Computed values

Q: What does WC give for a mercury atom occupying a silver lattice site in La₂AgP₂O in C2/m (sublattice concentration 1/6) (remark: doubtful: it includes the strain energy of another functional's geometry)?
A: The substitutional energy is 0.0 eV.